tetragonal AlInP₂ (P4̄m2) by DFT (LDA) (remark: doubtful: it includes the strain energy of another functional's geometry) → InP–AlP mixing energy (F4̄3m endmembers as reference) 10.19 meV atom⁻¹